{"compound": "FeGePtRh", "space_group": "F4̄3m, No. 216", "method": "HISS", "remark": "doubtful: the run may have ended in a false, metastable or unconverged electronic or spin state", "lowest optical phonon at the zone centre (negative if imaginary) [cm⁻¹]": -216.3}
{"compound": "Ca₂O₆Os", "space_group": "P3̄, No. 147", "system": "in the Sr₂OsO₆ lattice", "method": "HSE06", "calculated smallest direct gap [eV]": 1.981}
{"compound": "FeRh3AlGa", "space_group": "I4/mmm", "method": "HSE06", "volume [Å³/atom]": 13}
{"compound": "post-aragonite strontium carbonate", "space_group": "Pmmn, No. 59", "method": "optB88-vdW", "remark": "doubtful: it includes the strain energy of another functional's geometry", "energy relative to the R3m structure [meV/atom]": 44.23}
{"compound": "Cu₂Sr₂Zn", "space_group": "Immm, No. 71", "method": "PBEsol", "density of states within about 0.2 eV of the Fermi level [states/eV per atom]": 0.516, "shear modulus (Hill average) [GPa]": 16.85, "Young's modulus (Hill average) [GPa]": 43.35, "Drude plasma energy (mean over directions) [eV]": 4.059, "resistivity times mean free path, ρλ (mean over directions) [10⁻¹⁶ Ω m²]": 17.37, "Poisson's ratio (Hill average)": 0.286}
{"compound": "CdSe₃TeZn₃", "space_group": "Pm, No. 6", "method": "PET-MAD-S 1.6 (machine-learned potential)", "volume [Å³/atom]": 26}
{"compound": "CsH₂I₄Rb", "space_group": "I422, No. 97", "method": "WC", "elastic Debye temperature [K]": 109.1}
{"compound": "HfLu₂N₃", "space_group": "P3̄m1, No. 164", "system": "in the Y₂HfN₃ lattice", "method": "PBEsol", "remark": "without LO-TO splitting", "top optical phonon [cm-1]": 489}
{"compound": "Ba3GaO", "space_group": "Pm-3m", "system": "on the lattice of Ca3GaO", "method": "r2SCAN", "mean distance to the nearest neighbour [Å]": 2.585, "mean distance from the Ba site to its 2 nearest neighbours [Å]": 2.387}
{"compound": "AgCMnSc₂", "space_group": "P4/mmm, No. 123", "system": "+1.5% axial strain along [001] at fixed cross-section", "method": "PBEsol+DMFT", "calculated band gap [eV]": 0.0}
{"compound": "PdTeO3", "space_group": "P21/m", "method": "HSE06", "calculated band gap [eV]": 2.0}
{"compound": "O₂Ti₃VZr₂", "space_group": "Imm2, No. 44", "method": "HSE12s", "density of states within about 0.2 eV of the Fermi level [states/eV per atom]": 0.471}
{"compound": "GaAsSiS", "space_group": "P3m1", "method": "SevenNet-l3i5+D3(BJ) (machine-learned potential)", "elastic constant C44 [GPa]": 11.88, "Poisson's ratio (Hill average)": 0.297}
{"compound": "HfPt2S6", "space_group": "R-3", "method": "HSE06+D3(BJ)", "energy of formation [eV/atom]": -0.9}
{"compound": "CuIn₂O₄", "space_group": "P4/ncc, No. 130", "method": "SevenNet-0 (machine-learned potential)", "remark": "not the ground state", "lowest optical phonon at the zone centre (negative if imaginary) [cm⁻¹]": 72.82}
{"compound": "F₆LiRbTi", "space_group": "P312, No. 149", "method": "LAK", "volume [Å³/atom]": 16}